| formula | space group | theory | result |
|---|---|---|---|
| LaZrRh | P4/nmm | r2SCAN+rVV10 | shear modulus 21 GPa; Young's modulus E 59 GPa |
| DyCoB | P4/nmm | r2SCAN+rVV10 | bulk modulus K 97 GPa |
| FeCo5Ga2 | #139 | r²SCAN | elongation of the Wulff polyhedron 1; flatness of the Wulff construction 1; mean surface energy of the equilibrium morphology 1.999 J/m²; 5 nm particle formation energy 0.052 eV atom⁻¹; sphericity of the Wulff shape 0.94 |
| Ba3Bi2MgO9 | #194 | r2SCAN+rVV10 | total magnetic moment per atom 0.00 μB per atom |